Calculations on the first intermediate in the aqueous cleavage of the Si-F bond of Si(OH)3-F by water (4 further explicit waters, in pure water, associative path; at this point: adduct) with ωB97M-V/SMD//B3LYP-D4 yield a Wiberg bond index (WBI) for the Si-F bond to the departing group of 0.51, an IAO atomic charge at the Si centre of 1.93 e and an IAO partial charge of the leaving fluorine atom of -0.65 e.
Calculations on 4-atom Ag nanocluster on bare Si-Co-Si-terminated CoSi2(111) (lowest heaped or upright form) with r2SCAN+rVV10 yield a r_min(Ag-Ag) within the cluster of 2.72 angstrom, a shortest distance to a surface Co atom of 2.56 angstrom, an overall charge state of the cluster from Bader charge analysis of 0.12 e, a cluster net spin magnetic moment from Hirshfeld analysis of 0.0 μ_B and an E_adh (vs. isolated cluster at its as-adsorbed geometry, positive if bound) of 7.59 eV.
Calculations on I trapped at a vacancy in Pd (Fm-3m) (I next to 12 Pd, including the vacancy's formation, I taken from HI with release of H2) with r2SCAN+rVV10 on rescaled r2SCAN geometries (remark: not checked against measurements; run without spin, though r2SCAN would give the crystal moments) yield a solution energy without ZPE correction of 0.37 eV and a solution energy E_sol with r²SCAN ZPE of 0.38 eV.
Calculations on Sb_La in cubic La2O3 (Ia-3, No. 206) (on the 8a site with 6 O neighbours at a mean 2.45 Å) with DFT-HSE06 (remark: r2SCAN misplaces the host's 4f levels; the host's gap may be too narrow) yield a transition level (0/2+) above Ev of 2.70 eV, a transition level (0/2+) below Ec of 2.24 eV, a transition level (2−/0) above Ev of 3.94 eV and a transition level (2−/0) below Ec of 1.00 eV.
With harmonic transition-state theory on RPBE//rev-vdW-DF2, we obtain for the reaction Ru(CH3)Cp(CO)2* + H* → RuCp(CO)2* + CH4* on Ru(0001) precovered with 10.1 H per nm² (1.59 nm² cell) (remark: the search may have missed a lower arrangement of the layer; may be too fast, as any rise to the separated fragments isn't counted) a log10 of the forward rate coefficient in s⁻¹ per surface site at 200 °C, for unit coverages of the reactants of 3.6, a log10 of the forward rate coefficient in s⁻¹ per surface site at 300 °C, for unit coverages of the reactants of 5.4 and a log10 of the forward rate coefficient in s⁻¹ per surface site at 400 °C, for unit coverages of the reactants of 6.8.
With DFT-r2SCAN, we obtain for the (B_Ga + V_As) complex in cubic GaAs (net spin 1 μB at charge 0 and 0 μB at charge -1, in a metastable form at charge 0) (remark: the same atoms are lower as another defect; a lower electronic state was found; the pair isn't bound at some charges; one vibration describes it poorly; from an extrapolated curve; such barriers missed their lab check, and real ones can be far lower) a classical barrier for hole capture at charge state -1 (configuration-coordinate diagram) of 0.52 eV.
With DFT-PBEsol, we obtain for the band of the Hf-F stretch of F bonded to Hf and Mo (one mode per cell) at the reacting site after the step O-MoF5* + H2O → O-MoF4(OH)* + HF (earlier: MoF6 binds at O-H and loses F as HF) on hydroxylated m-HfO2(-111) surface (OH coverage: 2.3 nm⁻² terminal, 2.3 nm⁻² bridging) (1.3 nm² cell) (remark: not checked against measurements; other bonds also changed, which the equation doesn't show; the product may have lower forms; less sure, as it couples to atoms that were held) an IR intensity per cell from the dynamic dipole normal to the surface of 3.6 km/mol.
Calculations on an N dangling bond (backed by three Ga) near the interface of SiO2 on the polar faces of GaN (0.8 Å into the GaN from interface 2, the N face, (000-1), of GaN against SiO2, total charge 0, reaction: N-H + H′2 → N-H′ + HH′) with RPBE (remark: one path at one site in one model; not checked against measurements) yield an ETS − EIS of 2.20 eV, a backward barrier of 2.20 eV and a total-energy change from initial to final state of 0.00 eV.
With harmonic transition-state theory on rev-vdW-DF2, we obtain for the decomposition of surface-bound HCN to surface-bound CH and N on Si-terminated NbSi2(10-12) bearing an N precoverage of 2.0 per nm² (1.53 nm² cell) (remark: this method missed its lab check on clean surfaces' barriers; the surface itself rearranges; the search may have missed a lower arrangement of the layer) a lg(k_fwd/s⁻¹) at 200 °C of 2.7, a lg(k_fwd/s⁻¹) at 300 °C of 4.6, a lg(k_fwd/s⁻¹) at 400 °C of 5.8 and a log10 of the reverse rate constant in s⁻¹ at 300 °C, per site at unit coverages of -1.9.
Calculations on a zero-bias MIM junction of FE ZrO2(001) (Pca2_1) with W(110) on both sides (8 cation planes thick, bcc W strained to fit the film, abrupt single-domain model, polarization counted from cubic fluorite, with 1/2 F added for each outermost cation at its top interface, polarized toward the top interface) with r2SCAN+rVV10 (remark: the same calculation in HSE06 missed its lab check) yield an n-type SBH (polarization away from the interface) of 1.58 eV, an EC − EF at the interface that the polarisation points towards of 1.74 eV, a hole Schottky barrier height with polarization pointing away from the interface of 2.83 eV and a hole Schottky barrier height with polarization pointing toward the interface of 2.67 eV.
Calculations on the (C_i + C_i) complex in 4H-SiC (4H polytype, charge +1, Cs symmetry, local vibrational mode: the 3rd highest of 4, shared by the defect's C and C) with DFT-r2SCAN yield a vibrational frequency in the harmonic approximation of 1226 1/cm and a harmonic frequency with both ¹²C atoms of the defect replaced by ¹³C of 1193 1/cm.
With RPBE, we obtain for a single Ni adatom on Mo(211) (remark: the same calculation in r2SCAN+rVV10 missed its lab check on metal adatoms) a ΔE_ads from the free atom (negative = exothermic) of -4.385 eV.
With DFT-r2SCAN, we obtain for a vacancy of O in MgO (Fm-3m) (net spin 0 μB at charge +2 and 1 μB at charge +1) (remark: such values missed their lab check) a photoluminescence linewidth at 0 K for recombination of a conduction-band electron with the defect in charge state +2 of 0.69 eV.
With harmonic transition-state theory on r2SCAN+rVV10//rev-vdW-DF2, we obtain for HCl(ads) → Cl(ads) + H(ads) on Al3Ta(110) (Al termination) with 8.6 Cl nm⁻² preadsorbed (1.4 nm² cell) (remark: the same calculation in rev-vdW-DF2 missed its lab check on clean surfaces' barriers; the layer has a lower arrangement that the search missed; the surface itself rearranges; may include a further rebuilding of the surface) a decadic logarithm of the reactive sticking coefficient at 300 °C in the absence of blocking by the layer of -6.2.
With r2SCAN+rVV10//rev-vdW-DF2, we obtain for NH2 on the Al/Co-terminated (110) surface of CoAl at an initial Al(CH3) coverage of 6.6 nm⁻² (0.91 nm² cell) (remark: the same calculation in rev-vdW-DF2 missed its lab check on clean surfaces; the layer rearranges into a higher form than its reference, and a lower one may exist; the slab's lower magnetic state isn't used) an energy of formation from NH3(g) and H2(g) of -0.15 eV and a ΔE_ads relative to the clean surface (positive = weaker adsorption) of 0.58 eV.
Calculations on the (Mg_B + Si_B) complex in h-BN (P6_3/mmc, No. 194) (at the measured lattice, charge +1, spin 1/2, about C1 symmetry, nucleus: Mg with 4 N at 1.92 to 2.19 Å, part of the defect, 2.0 Å from the atom with the most spin) with DFT-HSE06 (remark: the isotropic part lacks core polarization) yield a ²⁵Mg HFC principal component Aii (smallest in magnitude) of 5.32 MHz, a ²⁵Mg principal hyperfine coupling constant of intermediate magnitude of 7.51 MHz and a ²⁵Mg principal hyperfine coupling constant of largest magnitude of 7.86 MHz.
Calculations on the transition state of the gas-phase protolysis SiBr2F2 + HF → SiBrF3 + HBr (singlet path) with ωB97X-D3(BJ) yield a r_H–Br (forming bond) of 1.80 angstrom and a Mayer bond order of the incipient H···Br bond of 0.37.
With r2SCAN+rVV10, we obtain for a surface Co atom (bonded to 9 Co, and to W of the adsorbate; 0.1 Å below the adsorbate-free surface's top heavy atom) beside reacted WOCl4 (split into Cl3OW (on Co) and Cl (on Co)) on clean Co(0001) (coverage 1.19 per nm²) (remark: other products may be lower) a minimum Co–Co bond length of 2.33 angstrom, a longest Co–Co bond length of 2.56 angstrom and a bond length between surface Co and adsorbate W of 2.33 angstrom.
Calculations on the transition state of the gas-phase ligand metathesis of SiCl3CH2CH3 with Zn(C2H5)2 yielding SiCl2(CH2CH3)2 and Zn(C2H5)Cl (singlet path) with ωB97X-D3(BJ) yield an imaginary frequency ν‡ (absolute value) of 156 1/cm, a r(Si–Zn) for the extra bond linking the two reactants of 2.69 angstrom, a Mayer bond order of the extra silicon–zinc bond connecting the two reactant fragments of 0.12, a r(Cl–Zn) for the extra bond linking the two reactants of 2.59 angstrom, a Mayer bond order of the extra chlorine–zinc bond connecting the two reactant fragments of 0.27 and a Hirshfeld fragment charge (first reactant) of -0.11 e.
With DD-PBE0 on HSE06 geometries, we obtain for Ge on Y's site next to N on O's site in cubic Y2O3 (Ia-3) (charge -1, spin 1/2, on the Y site with 6 O at a mean 2.28 Å, about C1 symmetry, nucleus: Y with 5 O at 2.24 to 2.35 Å and 1 N at 2.30 Å, 3.64 Å from the atom with the most spin) (remark: this charge is never the stable one; the isotropic part lacks core polarization) a ⁸⁹Y Fermi contact coupling a_iso of -15.0 MHz and an anisotropic ⁸⁹Y hyperfine parameter b (A∥ = a + 2b) of -1.07 MHz.
Calculations on gas-phase V(N(CH3)2)4 + H -> V(CH3NCH2)(N(CH3)2)3 + H2 with transition-state theory with Eckart tunneling on PW6B95-D3(BJ)//ωB97X-D3(BJ) (remark: not checked against measurements) yield a log₁₀ of the rate coefficient in cm³ molecule⁻¹ s⁻¹ at 100 °C in the high-pressure limit of -10.4, a log₁₀ of the rate coefficient in cm³ molecule⁻¹ s⁻¹ at 200 °C in the high-pressure limit of -10.3, a log₁₀ of the rate coefficient in cm³ molecule⁻¹ s⁻¹ at 300 °C in the high-pressure limit of -10.2 and a log₁₀ of the rate coefficient in cm³ molecule⁻¹ s⁻¹ at 400 °C in the high-pressure limit of -10.1.
With ωB97M-V/C-PCM//B3LYP-D4, we obtain for the aqueous cleavage of the Si-N bond of Si(CH3)2(NH2)-NHSiH3 (a cluster model of SiCN) by HO2⁻ (keeping its O-O bond) (3 further explicit waters, etchant at 1 mol/L, associative path) (remark: this method missed its lab check; the change with temperature is unreliable; ωB97M-V's Si-N barriers are far below those from measured etch rates) a log10 of the Eyring rate constant per bond (s⁻¹) at 80 °C and 1 M etchant of -1.6.
Calculations on Re on Si's site in beta-Si3N4 (P63/m) (charge +1, spin 1, about Cs symmetry, nucleus: Si with 4 N at 1.71 to 1.76 Å, 2.93 Å from the atom with the most spin) with DD-PBE0 on HSE06 geometries (remark: the isotropic part lacks core polarization) yield a ²⁹Si isotropic hyperfine coupling constant of -21.2 MHz and a silicon-29 dipolar hyperfine coupling constant (A∥ − A_iso)/2 of -1.36 MHz.
With DFT-r2SCAN, we obtain for a Si dangling bond (backed by three Si) with P in place of the Si near the interface of nitrided SiO2 on Si(001) (1.4 Å into the Si from interface 1) (remark: one site in one model; shallow levels aren't counted) a most stable charge state over the full Si bandgap of 0.00 e.
With rev-vdW-DF2//r2SCAN+rVV10, we obtain for pyridine adsorbed on bare rutile GeO2(110) (coverage 0.93 per nm², intact) (remark: depends on the slab's thickness) an adsorption energy (negative if bound) of -1.74 eV.
With DFT-PBEsol, we obtain for the band of the symmetric Si-C stretch of CH3 bonded to Si (mixed with the symmetric Si-O stretch of O bonded to two Si; one mode per cell) at the reacting site before the step O-SiMe3* + SiH2(NEt2)2 → O-SiH2(NEt2)* + SiMe3(NEt2) (earlier: SiMe3(NMe2) binds at O-H and loses NMe2 as HNMe2) on α-cristobalite SiO2(101) with 4.9 single silanols per nm² (1.6 nm² cell) (remark: such values missed their lab check in r2SCAN+rVV10; less sure, as it couples to atoms that were held) a vibrational frequency in the harmonic approximation of 586 1/cm.
With DFT-r2SCAN, we obtain for a Zn atom (bonded to 4 O at 1.92 to 2.05 Å) in amorphous In-Ga-Zn-O (In:Ga:Zn = 1:3:6) (defect-free, quenched sample 5) (remark: such values missed their lab check; a learned potential made the glass) a ⁶⁷Zn NMR quadrupolar coupling parameter C_Q of 27.9 MHz and an EFG tensor asymmetry of 0.22.
With rev-vdW-DF2, we obtain for the elementary step Al(CH3)2* + * → Al(CH3)* + CH3* on Al-terminated Ni2Al3(10-11) a length of the breaking Al-C bond in the transition state of 2.41 angstrom, a magnitude of the TS imaginary frequency with the slab atoms held fixed of 22 1/cm, a net atomic Bader charges summed over the adsorbate in the transition state of -0.49 e and a ΔZPE‡ (forward) of -0.01 eV.
With LAK on r2SCAN geometries, we obtain for an O atom (bonded to 1 In and 3 Zn; 2.79 Å from the defect) at interstitial H (charge -1; as H on metal; nearest metals Zn at 1.7 Å, Zn at 1.8 Å, Zn at 2.2 Å, Zn at 2.7 Å and Zn at 2.7 Å) in a-In-Zn-O (cation ratio In:Zn = 1:5) (remark: such values missed their lab check; a learned potential made the glass; usually not the lowest form at this charge) a ¹⁷O NMR quadrupolar coupling parameter C_Q of 1.27 MHz.
With HSE06 on r2SCAN geometries, we obtain for an O atom (bonded to 2 In, 1 Ga and 1 Zn; 2.68 Å from the defect) at an O vacancy (charge 0; the missing O was bonded to 2 In and 2 Ga; nearest metals Ga at 1.6 Å, In at 1.8 Å, In at 2.5 Å, Ga at 2.8 Å and Zn at 2.9 Å) in amorphous In-Ga-Zn-O (In:Ga:Zn = 2:3:1) (remark: such values missed their lab check; a learned potential made the glass) a ¹⁷O NMR quadrupolar coupling parameter C_Q of 4.97 MHz.
With BEEF-vdW on rev-vdW-DF2 geometries, we obtain for an ordered monolayer of the alcohol C4H10O (R-OH → RO* + ½ H2, R = butyl) on clean Ir(111) (4.49 molecules per nm², 2 per cell) (remark: not checked against measurements; a thicker slab probably binds a little more strongly) a reaction energy per molecule relative to the uncoated surface and gas-phase molecules (negative = favorable) of 0.12 eV.
Calculations on an In atom (bonded to 5 O at 2.06 to 2.27 Å) in a-In-Ga-O (cation ratio In:Ga = 3:1) (defect-free, quenched sample 6) with DFT-r2SCAN (remark: such values missed their lab check, which had only other elements; a learned potential made the glass) yield a nuclear quadrupole interaction constant C_Q(¹¹⁵In) of 357 MHz and an EFG tensor asymmetry of 0.31.